{"compound": "hydroxylated α-cristobalite SiO₂(101) (single silanols, 4.9 OH/nm²)", "system": "reaction O-H* + Ta(OEt)5 → O-Ta(OEt)4* + EtOH (first ligand exchange), calculated in a cell of 1.63 square nanometers", "method": "HSE06-D3(BJ)//r2SCAN+rVV10 with a ωB97M-V cluster correction", "remark": "not checked against measurements", "reactant E_ad (negative for exothermic adsorption) [eV]": -1.69, "E_rxn (non-interacting reactants to non-interacting products) [eV]": -1.05, "ΔE_rxn from separated reactants to products still adsorbed on the surface [eV]": -2.19, "energy change on desorption of the product molecule (adsorbed → gas) [eV]": 1.14}
{"compound": "six-coordinate site of α-AlF₃(011̄2)", "system": "ligand transfer F* + Sn(acac)2 → acac* + SnF(acac), which hands acac to a top Al atom (originally bonded to 6 F), simulation cell with a 1.92 nm² cross-section parallel to the surface", "method": "rev-vdW-DF2//r2SCAN+rVV10", "remark": "not checked against measurements", "binding energy of the reactant on the surface before reaction (negative if bound) [eV]": -1.27, "reaction energy to the adsorbed products, referenced to the separated reactants, excluding desorption [eV]": -3.30, "reaction energy with the surface in its lowest-energy configuration found, separated reactants to separated products [eV]": -1.31}
{"compound": "4H-SiC(0001) with 1 ML H (one per top Si)", "system": "reaction Si-H* + InMe3 → Si-InMe2* + CH4 (ligand exchange on a hydrogen-ended surface), calculated in a cell of 0.98 square nanometers", "method": "RPBE//r2SCAN+rVV10", "remark": "not checked against measurements; on the hexagonally stacked one of this polytype's two terraces", "reactant E_ad (negative for exothermic adsorption) [eV]": 0.22, "E_rxn (non-interacting reactants to non-interacting products) [eV]": -0.41, "ΔE_rxn from separated reactants to products still adsorbed on the surface [eV]": -0.31, "energy change on desorption of the product molecule (adsorbed → gas) [eV]": -0.10}
{"compound": "β-Si₃N₄(0001) surface terminated with 6.0 F and 6.0 NH per nm²", "system": "ligand transfer F* + AlCl(CH3)2 → Cl* + AlF(CH3)2, which hands Cl to a top Si atom (originally bonded to 3 N and 1 F), simulation cell with a 1.50 nm² cross-section parallel to the surface", "method": "RPBE//r2SCAN+rVV10", "remark": "not checked against measurements", "binding energy of the reactant on the surface before reaction (negative if bound) [eV]": 0.07, "energy of the separated products relative to the separated reactants [eV]": 0.49}